Simulation summary

Si0.5Ge0.5(100)-(2×1), with one Cl on each dimer atom, etch step (*Si)SiCl3 + Cl(g) → *Si• + SiCl4(g) (Cl• breaking the last Si-Si back bond; once the site has reacted with 2 Cl2), at a site where one Si atom starts bonded to Cl at 2.05, Cl at 2.06, Cl at 2.06, Si at 2.46 Å, 1.22 nm² cell by transition-state theory on r2SCAN+rVV10 (remark: this method missed its lab check on barriers; includes the strain of a crowded layer; one random arrangement of the alloy; semilocal DFT tends to lower or remove radicals' barriers; without the halogen atom's spin-orbit coupling) => lg(r/s⁻¹) per free surface site at 25 °C, starting from the gas at a pressure of 1 Torr 3.6, lg(r/s⁻¹) per free surface site at 250 °C, starting from the gas at a pressure of 1 Torr 3.9, lg(r/s⁻¹) per free surface site at 600 °C, starting from the gas at a pressure of 1 Torr 4.1
α-cristobalite SiO2 (101) slab, NH2 coverage 4.9 nm⁻², etch step (*O)3SiF + H2O(g) → (*O)2SiF(OH) + *OH (H2O breaking the Si-O back bond), 1.63 nm² supercell by transition-state theory on HSE06-D3(BJ)//r2SCAN+rVV10 with a CCSD(T) cluster correction (remark: r2SCAN+rVV10 missed its lab check on barriers; the surface is metastable, as it has a lower form) => log10 of the rate of passage through the TS in s⁻¹ per free site from the gas-phase reactant at 1 Torr and 25 °C -17.5, log10 of the rate of passage through the TS in s⁻¹ per free site from the gas-phase reactant at 1 Torr and 250 °C -9.4, log10 of the rate of passage through the TS in s⁻¹ per free site from the gas-phase reactant at 1 Torr and 600 °C -5.0, log10 of the elementary-step rate constant in s⁻¹ from the adsorbed state at T = 25 °C -14.3, log10 of the elementary-step rate constant in s⁻¹ from the adsorbed state at T = 250 °C -3.2, log10 of the elementary-step rate constant in s⁻¹ from the adsorbed state at T = 600 °C 2.7
Ge(110), with one F on each top Ge atom, etch step (*Ge)GeF3 + H(g) → *Ge• + GeHF3(g) (H• breaking the last Ge-Ge back bond; once the site has reacted with 2 F2), 1.36 nm² cell by transition-state theory on RPBE//r2SCAN+rVV10 (remark: r2SCAN+rVV10 missed its lab check on barriers; a barrierless path may exist; semilocal DFT tends to lower or remove radicals' barriers) => lg(r/s⁻¹) per free surface site at 25 °C, starting from the gas at a pressure of 1 Torr -4.4, lg(r/s⁻¹) per free surface site at 250 °C, starting from the gas at a pressure of 1 Torr -0.3, lg(r/s⁻¹) per free surface site at 600 °C, starting from the gas at a pressure of 1 Torr 1.9
GaN(0001) surface with spectator H adatoms away from the reaction site, reaction GeH4(g) + NH2* → NH(GeH3)* + H2(g) (exchange with a surface group; the two bonds swap partners) at a surface Ga atom, 0.75 ML H coverage, H on an adjacent Ga, 1.05 nm² surface cell by transition-state theory on HSE06-D3(BJ)//r2SCAN+rVV10 (remark: not checked against measurements; the surface rearranged as it relaxed) => log rate (base 10, s⁻¹ per free site) with the gas at 1 Torr as the initial state, at 700 °C 2.9, log rate (base 10, s⁻¹ per free site) with the gas at 1 Torr as the initial state, at 900 °C 2.9, log rate (base 10, s⁻¹ per free site) with the gas at 1 Torr as the initial state, at 1100 °C 2.9, log10 of the rate coefficient in s⁻¹ for the barrier crossing out of an intermediate at 700 °C 6.0, log10 of the rate coefficient in s⁻¹ for the barrier crossing out of an intermediate at 900 °C 7.2, log10 of the rate coefficient in s⁻¹ for the barrier crossing out of an intermediate at 1100 °C 8.0
(0001) face of β-Si3N4 bearing 6.0 NH2 and 6.0 NH per 100 Å², reaction Al-N-H* + Si2Cl6 → Al-N-Si(SiCl3)Cl2* + HCl (next cycle's ligand exchange; following N-H* + AlMe3 → N-AlMe2* + CH4 and then N-AlMe2* + NH3 → N-AlMe(NH2)* + CH4 and then N-AlMe(NH2)* + NH3 → N-Al(NH2)2* + CH4; the grafted Al is bonded to one N and two NH2 of the surface; SiCl3 = trichlorosilyl), 1.50 nm² surface cell by transition-state theory on HSE06-D3(BJ)//r2SCAN+rVV10 (remark: r2SCAN+rVV10 missed its lab check on barriers; a higher saddle may lie on the way) => lg(r/s⁻¹) per vacant site for reaction from the gas phase at 400 °C and 1 Torr 2.2, log10 surface reaction rate constant (s⁻¹, from the adsorbed state, 100 °C) -5.9, log10 surface reaction rate constant (s⁻¹, from the adsorbed state, 200 °C) -1.7, log10 surface reaction rate constant (s⁻¹, from the adsorbed state, 300 °C) 1.0, log10 surface reaction rate constant (s⁻¹, from the adsorbed state, 400 °C) 2.9
β phase of the clean GaAs(001)-c(4×4) surface, reaction Sb(CH3)3(g) → Sb(CH3)2* + CH3* (dissociative adsorption) at the two atoms of one dimer (bare As and bare As), dimer at the centre of its block, simulation cell of 1.28 nm² by transition-state theory on RPBE//r2SCAN+rVV10 (remark: r2SCAN+rVV10 missed its lab check on barriers; one fragment hasn't reached its own site) => log rate (base 10, s⁻¹ per free site) with the gas at 1 Torr as the initial state, at 400 °C -17.2, log rate (base 10, s⁻¹ per free site) with the gas at 1 Torr as the initial state, at 550 °C -13.5, log rate (base 10, s⁻¹ per free site) with the gas at 1 Torr as the initial state, at 700 °C -11.0
clean (110) facet of rutile-structured TiO2, ligand transfer O* + COCl2 → O-COCl* + Cl*, which hands Cl to a top Ti atom (originally bonded to 5 O), surface unit cell of 1.15 nm² by transition-state theory on RPBE//r2SCAN+rVV10 (remark: not checked against measurements; sensitive to the slab's thickness) => lg(r/s⁻¹) per free surface site at 150 °C, starting from the gas at a pressure of 1 Torr -12.6, lg(r/s⁻¹) per free surface site at 250 °C, starting from the gas at a pressure of 1 Torr -10.1, lg(r/s⁻¹) per free surface site at 350 °C, starting from the gas at a pressure of 1 Torr -8.4
a-InGaZnO4 surface, OH coverage 6.9 nm⁻², reaction O-MoF5* + H2O → O-MoF4(OH)* + HF (co-reactant's ligand exchange; following O-H* + MoF6 → O-MoF5* + HF; the grafted Mo is bonded to one O and one OH of the surface), surface cell area 1.16 nm² by transition-state theory on RPBE//r2SCAN+rVV10 (remark: r2SCAN+rVV10 missed its lab check on barriers; a higher saddle may lie on the way; one patch of a glass that a learned potential made; the products lie above the transition state; the saddle may be that of another motion) => log rate (base 10, s⁻¹ per free site) with the gas at 1 Torr as the initial state, at 200 °C 5.0, log rate (base 10, s⁻¹ per free site) with the gas at 1 Torr as the initial state, at 300 °C 4.6, log rate (base 10, s⁻¹ per free site) with the gas at 1 Torr as the initial state, at 400 °C 4.3
Si(111), with one Cl on each top Si atom, etch step (*Si)3SiCl + NH3(g) → (*Si)3Si(NH2) + HCl(g) (NH3 replacing Cl), 1.15 nm² cell by transition-state theory on r2SCAN+rVV10 (remark: this method missed its lab check on barriers) => log10 of the rate of passage through the TS in s⁻¹ per free site from the gas-phase reactant at 1 Torr and 25 °C -12.4, log10 of the rate of passage through the TS in s⁻¹ per free site from the gas-phase reactant at 1 Torr and 250 °C -6.5, log10 of the rate of passage through the TS in s⁻¹ per free site from the gas-phase reactant at 1 Torr and 600 °C -3.3, log10 of the elementary-step rate constant in s⁻¹ from the adsorbed state at T = 25 °C -6.1
SnF4(001) surface, ligand transfer F* + Ga(CH3)3 → CH3* + GaF(CH3)2, which hands CH3 to a top Sn atom (originally bonded to 6 F), surface unit cell of 1.65 nm² by transition-state theory on HSE06-D3(BJ)//r2SCAN+rVV10 (remark: r2SCAN+rVV10 missed its lab check on barriers) => lg(r/s⁻¹) per free surface site at 150 °C, starting from the gas at a pressure of 1 Torr -3.1, lg(r/s⁻¹) per free surface site at 250 °C, starting from the gas at a pressure of 1 Torr -2.7, lg(r/s⁻¹) per free surface site at 350 °C, starting from the gas at a pressure of 1 Torr -2.4
H/Ge(001)-(2×1), H-covered everywhere but the reaction site, reaction Si3H8(g) → Si2H5* + SiH3* (dissociative adsorption; Si2H5 goes to the Ge atom and SiH3 to the Sn atom) at neighbouring atoms of two dimers in one row (bare Ge and bare Sn), surface cell area 2.56 nm² by transition-state theory on HSE06-D3(BJ)//r2SCAN+rVV10 (remark: r2SCAN+rVV10 missed its lab check on barriers; a lower path may exist) => log rate (base 10, s⁻¹ per free site) with the gas at 1 Torr as the initial state, at 300 °C 1.8, log rate (base 10, s⁻¹ per free site) with the gas at 1 Torr as the initial state, at 400 °C 1.5, log rate (base 10, s⁻¹ per free site) with the gas at 1 Torr as the initial state, at 500 °C 1.3, log10 k_ads→TS (k in s⁻¹) at 300 °C 6.8, log10 k_ads→TS (k in s⁻¹) at 400 °C 7.5, log10 k_ads→TS (k in s⁻¹) at 500 °C 8.1
bare In0.5Ga0.5As(110), etch step *AsH + HBr(g) → Br (on 1 In) + *AsH-H (HBr splitting its H-Br bond; once the site has reacted with 1 HBr), 1.46 nm² cell by transition-state theory on r2SCAN+rVV10 (remark: not checked against measurements; a barrierless path may exist; a lower path may exist; the alloy is an ordered stand-in) => log10 of the rate of passage through the TS in s⁻¹ per free site from the gas-phase reactant at 1 Torr and 250 °C 2.6, log10 of the rate of passage through the TS in s⁻¹ per free site from the gas-phase reactant at 1 Torr and 600 °C 2.9, log10 of the elementary-step rate constant in s⁻¹ from the adsorbed state at T = 25 °C 0.3, log10 of the elementary-step rate constant in s⁻¹ from the adsorbed state at T = 250 °C 5.9, log10 of the elementary-step rate constant in s⁻¹ from the adsorbed state at T = 600 °C 8.9
4H-SiC(000-1), with one H on each top C atom, etch step H2O2(g) → H2O (near the surface, with no covalent bond to it) + O (on the site's neighbour Si and a further C), with the surface's Si-C parted (the first reaction of H2O2 near the C-Si back bond of (*Si)3CH), 0.98 nm² cell by transition-state theory on r2SCAN+rVV10 (remark: this method missed its lab check on barriers; a structure isn't fully relaxed; another bond may react more easily; on the hexagonally stacked one of this polytype's two terraces) => log10 of the rate of passage through the TS in s⁻¹ per free site from the gas-phase reactant at 1 Torr and 25 °C -22.4, log10 of the rate of passage through the TS in s⁻¹ per free site from the gas-phase reactant at 1 Torr and 250 °C -11.7, log10 of the rate of passage through the TS in s⁻¹ per free site from the gas-phase reactant at 1 Torr and 600 °C -5.8, log10 of the elementary-step rate constant in s⁻¹ from the adsorbed state at T = 25 °C -16.7, log10 of the elementary-step rate constant in s⁻¹ from the adsorbed state at T = 250 °C -4.7
InF3(01-12) surface, ligand transfer F* + SiCl4 → Cl* + SiFCl3, which hands Cl to a top In atom (originally bonded to 6 F; already with 2 Cl in place of as many F), surface unit cell of 1.17 nm² by transition-state theory on RPBE//r2SCAN+rVV10 (remark: r2SCAN+rVV10 missed its lab check on barriers; a higher saddle may lie on the way; the saddle covers only a later part of the step) => lg(r/s⁻¹) per free surface site at 150 °C, starting from the gas at a pressure of 1 Torr -25.6, lg(r/s⁻¹) per free surface site at 250 °C, starting from the gas at a pressure of 1 Torr -20.4, lg(r/s⁻¹) per free surface site at 350 °C, starting from the gas at a pressure of 1 Torr -16.9
hexagonal wurtzite ZnO(0001) surface hydroxylated with 5.6 bridge-bonded OH per nm², reaction O-Ga(NMe2)2* + H2O → O-Ga(NMe2)(OH)* + HNMe2 (co-reactant's ligand exchange; following O-H* + Ga(NMe2)3 → O-Ga(NMe2)2* + HNMe2; the grafted Ga is bonded to one O and one OH of the surface), surface cell area 1.08 nm² by transition-state theory on r2SCAN+rVV10 (remark: this method missed its lab check on barriers; a higher saddle may lie on the way; a lower path may exist; the barrier may be largely the molecule's release from another site; the polar slab has an unscreened field) => log rate (base 10, s⁻¹ per free site) with the gas at 1 Torr as the initial state, at 300 °C 3.1, log rate (base 10, s⁻¹ per free site) with the gas at 1 Torr as the initial state, at 400 °C 2.9, log10 k_ads→TS (k in s⁻¹) at 100 °C -2.1, log10 k_ads→TS (k in s⁻¹) at 200 °C 1.2, log10 k_ads→TS (k in s⁻¹) at 300 °C 3.3, log10 k_ads→TS (k in s⁻¹) at 400 °C 4.9
amorphous Al2O3 with 7.2 F per nm², ligand transfer F* + GaCl3 → Cl* + GaFCl2, which hands Cl to a top Al atom (originally bonded to 2 O and 2 F), 1.11 nm² cell by transition-state theory on r2SCAN+rVV10 (remark: this method missed its lab check on barriers; a higher saddle may lie on the way; a lower path may exist; one patch of a glass that a learned potential made; the products lie above the transition state; the surface is metastable, as it has a lower form) => lg(r/s⁻¹) per free surface site at 350 °C, starting from the gas at a pressure of 1 Torr 3.7, log10 k_ads→TS (s⁻¹) at 150 °C, adsorbed state as reactant 0.0, log10 k_ads→TS (s⁻¹) at 250 °C, adsorbed state as reactant 2.4, log10 k_ads→TS (s⁻¹) at 350 °C, adsorbed state as reactant 4.1